Calculated properties

We ran ωB97X-D3(BJ) on gaseous V(SiH3)3⁻ (quartet, anion of: tris(silyl)vanadium) and found that its Hirshfeld charge on V is 0.16 e, its least positive Hirshfeld charge on one silyl ligand is -0.40 e, its most positive Hirshfeld charge on one silyl ligand is -0.36 e, its Hirshfeld ρs(V) is 2.83, its lowest Hirshfeld spin population on one silyl ligand is 0.05 and its highest Hirshfeld spin population on one silyl ligand is 0.06. When the gas-phase dissociative ionization e⁻ + i-C3F7 → C3F6 + F⁺ + 2 e⁻ (parent molecule: heptafluoroisopropyl radical) is calculated with r2SCAN-D4//ωB97X-D3(BJ) (remark: not checked against measurements), the thermochemical onset at 0 K is 20.56 eV.